We ran AM05 on TiCrIrZn (space group F-43m, no. 216) (↑↑ spin arrangement) and found that its magnetization M is 0.72 Bohr magnetons per atom.
When MnAg3 (space group Pm-3m, no. 221) (with the lattice vectors of MnPt3) is calculated with WC, the magnetization M is 1.03 Bohr magnetons per atom.
When VWMoSe6 (space group P3m1, no. 156) is calculated with rVV10, the magnetization M is 0.10 Bohr magnetons per atom.
When TiReFe4 (space group F-43m) is calculated with vdW-DF2, the magnetization M is 0.87 Bohr magnetons per atom.
When FeIr2Ge (space group Fm-3m, no. 225) is calculated with EV93, the magnetization M is 0.93 Bohr magnetons per atom.
We ran PBEsol on KGeVCl6 (space group C2, no. 5) (up-up-down-down spin configuration) and found that its magnetization M is 0.00 Bohr magnetons per atom.
We ran PBEsol on Cr2HfZr2S8 (space group C2/m) and found that its magnetization M is 0.45 Bohr magnetons per atom.
We ran LDA+U on LiMgFeO3 (space group Imm2) and found that its magnetization M is 0.00 Bohr magnetons per atom.
Experimentally, unstrained Co0.25Ni0.75 (alloy, fcc, Fm-3m) has a saturation moment per atom of 0.876 μB (298 K). When Ni3Co (space group P63/mmc) (-1.2% biaxial strain in the (0001) plane) is calculated with PBEsol, the magnetization M is 0.90 Bohr magnetons per atom.
When V3FeAl2C2 (space group P3m1, no. 156) (+1% biaxial strain parallel to (0001)) is calculated with r2SCAN, the magnetization M is 0.23 Bohr magnetons per atom.
We ran PBEsol on MnRuRhGa (space group R3m, no. 160) (under 12 GPa) and found that its magnetization M is 0.00 Bohr magnetons per atom.
We ran rev-vdW-DF2 on VSnS2Se2 (space group Pm, no. 6) (+1.5% biaxial strain parallel to (100)) and found that its magnetization M is 0.10 Bohr magnetons per atom.
We ran HSE06 on MnFe8Pd2Ni (space group Pmm2, no. 25) (+1.2% [001] uniaxial strain) and found that its magnetization M is 2.46 Bohr magnetons per atom.
When Ba2CrNbO6 (space group Fm-3m, no. 225) is calculated with PBEsol+SOC (remark: not the ground state), the magnetization M is 0.30 Bohr magnetons per atom.
We ran PBEsol on Ba6Mo3O14 (space group P3) and found that its magnetization M is 0.09 Bohr magnetons per atom.
When VMo2TaSe8 (space group P3m1, no. 156) (+0.75% [11-20] uniaxial strain) is calculated with mBEEF, the magnetization M is 0.15 Bohr magnetons per atom.
When VW4S6Se4 (space group P3m1) is calculated with LDA, the magnetization M is 0.02 Bohr magnetons per atom.
We ran HSE06 on UAs2 (space group Pnma) (+2.4% biaxial strain in the (100) plane) and found that its magnetization M is 0.67 Bohr magnetons per atom.
When Fe4Pd3Ni (space group I4/mmm, no. 139) (+1.6% biaxial strain parallel to (001)) is calculated with PBEsol, the magnetization M is 1.64 Bohr magnetons per atom.
We ran r2SCAN on GdAuGe (space group P6_3/mmc, no. 194) and found that its magnetization M is 2.36 Bohr magnetons per atom.
We ran MS0 on NiCo4 (space group I4/mmm, no. 139) (with the lattice vectors of NiCu4) and found that its magnetization M is 1.54 Bohr magnetons per atom.
When Mg4MnPd5 (space group P4/mmm) is calculated with PBEsol+SOC (remark: not the ground state), the magnetization M is 0.44 Bohr magnetons per atom.
We ran PBEsol on ErAgTe2 (space group P-421m) (at 2 GPa) and found that its magnetization M is 0.69 Bohr magnetons per atom.
When FeCo7 (space group P-6m2, no. 187) is calculated with HSE06 (remark: doubtful: the cell isn't fully relaxed), the magnetization M is 2.18 Bohr magnetons per atom.